Q: What does DFT (r2SCAN) give for ScCdSn (Cmmm)?
A: The states at Fermi level with spin-orbit coupling is 0.43 per eV per atom.

Task: estimate the r²SCAN+U result for Br8CdTl2U (P2/m, monoclinic).
Answer: sizes of spin moments (with spin-orbit coupling, U) 1.84 μB and net spin moment (with spin-orbit coupling) 1.90 μB per formula unit

Q: What does DFT (r2SCAN) give for Au9Pt3Sr (C2/m, monoclinic)?
A: The states at Fermi level with spin-orbit coupling is 0.37 per eV per atom.

Q: What does DFT (r2SCAN) give for AlBiO3 (I4/mcm, tetragonal)?
A: The gap slope with pressure is 9.3 meV/GPa, the calculated gap slope with log volume is -1.89 eV, the calculated least direct gap slope with log volume is -0.60 eV and the hydrostatic bulk modulus is 203 GPa.

Q: What does r²SCAN+rVV10 give for K3NaS6U2 (C2/m, monoclinic)?
A: The states at the Fermi level is 0.16 per eV per atom.

Q: What does DFT (r2SCAN) give for CdH6N2S (C2/c, monoclinic)?
A: The r2SCAN gap without the coupling is 2.29 eV.

Task: estimate the DFT (r2SCAN) result for YOs4P12 (Im-3).
Answer: interband ε2 (3 eV) 11 and interband ε2 (5 eV) 19

Task: estimate the r²SCAN+rVV10 result for Cl3CsSc (P63/mmc, hexagonal).
Answer: wavelength (dip in reflectance) 530 nm and reflectance (dip in reflectance) 6 %